Simulation summary

crystal & space group & functional & result \\
\hline
Mn2Nb3VO12 & Pc, no. 7 & r2SCAN+U shifted to the HSE06 gap & refractive index n_b at 589 nm 2.49; index of refraction at 589 nm for light polarized 40° from the c-axis 2.63; refractive index n at 40° from [100] (λ = 589 nm) 2.72 \\
C16H8F4I2N2O2 & P-1 & r2SCAN+rVV10 shifted to the HSE06 gap & refractive index n at 39° from [100] (λ = 589 nm) 1.57; index of refraction at 589 nm for light polarized 13° from the c-axis 1.93; refractive index n at 52° from [100] (λ = 589 nm) 2.82 \\
K2FeP2O7 & P-42_1m, no. 113 & r2SCAN+U shifted to the HSE06 gap & refractive index perpendicular to the c axis at 589 nm 1.57; index of refraction along c at a wavelength of 589 nm 1.59 \\
Ba5Ru2O9(O2) & C2/c, no. 15 & r2SCAN shifted to the HSE06 gap & refractive index for 589 nm light polarised at an angle of 21° to the b-axis 2.26; refractive index n at 21° from [100] (λ = 589 nm) 2.29; index of refraction at 589 nm for light polarized 5° from the c-axis 2.38 \\
Cs2CaHg2Se4 & C2/m, no. 12 & r2SCAN+rVV10 shifted to the HSE06 gap & index of refraction along c at a wavelength of 589 nm 2.58; refractive index along a* (λ = 589 nm) 2.82; refractive index n_b at 589 nm 2.87 \\
AgV(SO4)2 & C2/m, no. 12 & r2SCAN+U shifted to the HSE06 gap & refractive index n at 19° from [100] (λ = 589 nm) 1.72; refractive index n_b at 589 nm 1.78; index of refraction at 589 nm for light polarized 20° from the c-axis 1.79 \\
BiCo(PO4)2 & P-3m1, no. 164 & r2SCAN+U shifted to the HSE06 gap & refractive index perpendicular to the c axis at 589 nm 2.30; index of refraction along c at a wavelength of 589 nm 2.38 \\
Na4SrBr6 & Cmcm, no. 63 & r2SCAN+rVV10 shifted to the HSE06 gap & refractive index n_a at 589 nm 1.77; refractive index n_b at 589 nm 1.76; index of refraction along c at a wavelength of 589 nm 1.76 \\
KLiHgSe2 & C2/m, no. 12 & r2SCAN+rVV10 shifted to the HSE06 gap & index of refraction at 589 nm for light polarized 36° from the c-axis 2.37; refractive index n at 45° from [100] (λ = 589 nm) 2.87; refractive index n_b at 589 nm 2.91 \\
CsNiI3 & P6_3/mmc, no. 194 & r2SCAN+U+rVV10 shifted to the HSE06 gap & refractive index perpendicular to the c axis at 589 nm 2.20; index of refraction along c at a wavelength of 589 nm 2.22 \\
CrO(PO4) & Cc & r2SCAN+U shifted to the HSE06 gap & refractive index n_b at 589 nm 2.02; index of refraction at 589 nm for light polarized 33° from the c-axis 2.09; refractive index n at 57° from [100] (λ = 589 nm) 2.17 \\
distrontium cuprate & Immm, no. 71 & r2SCAN shifted to the HSE06 gap & refractive index n_a at 589 nm 1.88; refractive index n_b at 589 nm 2.79; index of refraction along c at a wavelength of 589 nm 2.03 \\
wurtzite beryllium sulfide & - & r2SCAN shifted to the HSE06 gap & refractive index perpendicular to the c axis at 589 nm 2.27; index of refraction along c at a wavelength of 589 nm 2.29 \\
C7H7BO3 & Cc, no. 9 & r2SCAN+rVV10 shifted to the HSE06 gap & index of refraction at 589 nm for light polarized 17° from the c-axis 1.54; refractive index n at 12° from [100] (λ = 589 nm) 1.91; refractive index n_b at 589 nm 2.14 \\
CsAg2Br2F & P2_1/m, no. 11 & r2SCAN+rVV10 shifted to the HSE06 gap & refractive index n at 38° from [100] (λ = 589 nm) 1.94; refractive index n_b at 589 nm 1.99; index of refraction at 589 nm for light polarized 49° from the c-axis 2.04 \\
Li6CrF12 & R-3, no. 148 & r2SCAN shifted to the HSE06 gap & refractive index perpendicular to the c axis at 589 nm 1.02; index of refraction along c at a wavelength of 589 nm 2.73 \\
TlBaSeBr & R-3m, no. 166 & r2SCAN+rVV10 shifted to the HSE06 gap & refractive index perpendicular to the c axis at 589 nm 2.53; index of refraction along c at a wavelength of 589 nm 2.52 \\
Li2CrV3O8 & C2/c, no. 15 & r2SCAN+U shifted to the HSE06 gap & refractive index n_b at 589 nm 1.93; index of refraction at 589 nm for light polarized 6° from the c-axis 2.30; 589 nm index of refraction with vibration direction approximately normal to (100) 2.27 \\
SrCaGe & Pnma, no. 62 & r2SCAN shifted to the HSE06 gap & refractive index n_a at 589 nm 4.62; refractive index n_b at 589 nm 3.99; index of refraction along c at a wavelength of 589 nm 4.40 \\
Rb2Ca(CO3)2 & R-3m, no. 166 & r2SCAN shifted to the HSE06 gap & refractive index perpendicular to the c axis at 589 nm 1.66; index of refraction along c at a wavelength of 589 nm 1.51 \\
Mg2Te3O8 & C2/c, no. 15 & r2SCAN shifted to the HSE06 gap & refractive index n at 35° from [100] (λ = 589 nm) 1.93; refractive index n_b at 589 nm 1.96; index of refraction at 589 nm for light polarized 26° from the c-axis 2.09 \\
TlIn2NpCl6 & C2/m, no. 12 & r2SCAN+rVV10 shifted to the HSE06 gap & refractive index n_b at 589 nm 1.94; index of refraction at 589 nm for light polarized 17° from the c-axis 1.96; refractive index n at 13° from [100] (λ = 589 nm) 1.99 \\
Li2MgSiSe4 & Pmn2_1, no. 31 & r2SCAN shifted to the HSE06 gap & refractive index n_a at 589 nm 2.24; refractive index n_b at 589 nm 2.23; index of refraction along c at a wavelength of 589 nm 2.25 \\
NaAlSe2 & I4/mcm & r2SCAN shifted to the HSE06 gap & refractive index perpendicular to the c axis at 589 nm 2.35; index of refraction along c at a wavelength of 589 nm 2.49 \\
Mn2BrCl3 & C2/m & r2SCAN+U+rVV10 shifted to the HSE06 gap & refractive index along a* (λ = 589 nm) 1.85; index of refraction along c at a wavelength of 589 nm 1.90; refractive index n_b at 589 nm 1.90 \\
Na2PuAlH8 & P2/m, no. 10 & r2SCAN shifted to the HSE06 gap & refractive index n at 6° from [100] (λ = 589 nm) 0.91; refractive index n_b at 589 nm 2.07; refractive index (589 nm, nearly ⊥ ab plane) 2.26 \\
FrCeAuS3 & Cmcm, no. 63 & r2SCAN+rVV10 shifted to the HSE06 gap & refractive index n_a at 589 nm 3.57; refractive index n_b at 589 nm 2.61; index of refraction along c at a wavelength of 589 nm 3.84 \\
LaAuOS & Cmme, no. 67 & r2SCAN shifted to the HSE06 gap & refractive index n_a at 589 nm 3.16; refractive index n_b at 589 nm 2.97; index of refraction along c at a wavelength of 589 nm 2.79 \\
Er3O2F5 & Pnma & r2SCAN shifted to the HSE06 gap & refractive index n_a at 589 nm 1.71; refractive index n_b at 589 nm 1.69; index of refraction along c at a wavelength of 589 nm 1.69 \\
VSb(SeO3)4 & P2_1/c, no. 14 & r2SCAN shifted to the HSE06 gap & refractive index n at 28° from [100] (λ = 589 nm) 1.87; refractive index n_b at 589 nm 1.89; index of refraction at 589 nm for light polarized 27° from the c-axis 1.89 \\
Fr2NiBr5 & I4mm, no. 107 & r2SCAN+U+rVV10 shifted to the HSE06 gap & refractive index perpendicular to the c axis at 589 nm 1.40; index of refraction along c at a wavelength of 589 nm 1.60 \\
Rb2CoAuO4 & Amm2, no. 38 & r2SCAN+U shifted to the HSE06 gap & refractive index n_a at 589 nm 2.13; refractive index n_b at 589 nm 1.60; index of refraction along c at a wavelength of 589 nm 1.90 \\